Simulation summary

- BaGe2 (space group R-3m), lattice parameters set to SrGe2 values: r²SCAN calculated energy band gap 0.00 eV; vs expt.: unstrained BaGe2 (orthorhombic, Pnma): band gap = 1.0 eV
- WTiSi3C5 (space group P3m1): WC calculated energy band gap 0.00 eV
- SrCO3 (space group Imm2), lattice parameters set to BaCO3 values: PBEsol calculated energy band gap 3.86 eV
- Ba2ZrGeO6 (space group Fm-3m): HSE06 calculated energy band gap 5.68 eV
- Ga3AlAs2Sb2 (space group Pmm2), (100) plane strained biaxially by -0.8%: HSE06 calculated energy band gap 0.82 eV
- RhSbSe (space group P213): HSE06 calculated energy band gap 1.21 eV
- V2SiSb3 (space group P-4m2): AM05 calculated energy band gap 0.00 eV
- AlSb (space group F-43m), uniaxially strained by -3% along [111], zero transverse strain: PBEsol calculated energy band gap 0.85 eV; vs expt.: unstrained AlSb (sphalerite, F-43m): band gap = 1.6 eV (298 K)